DFT results

[r2SCAN] RbBiF4 [P4/mmm]: effective mass of electrons = 0.54 m0
[r²SCAN+rVV10] Cd2AuAlTe4 [I-42m]: effective mass of electrons = 0.09 m0
[r²SCAN+rVV10] tetragonal SrNa2SbH [P42/mmc]: effective mass of electrons = 0.38 m0
[r²SCAN+D4] CuHS [Pmn21]: effective mass of electrons = 0.32 m0
[r2SCAN] tetragonal AuPdCs2Cl5 [P4/mmm]: effective mass of electrons = 0.32 m0
[r2SCAN] orthorhombic CdLiNaO2 [I212121]: effective mass of electrons = 0.39 m0
[r²SCAN+rVV10] 3R-ZrCl2: effective mass of electrons = 0.86 m0
[r²SCAN+rVV10] orthorhombic Mn4Se3S [Pmm2]: effective mass of electrons = 0.85 m0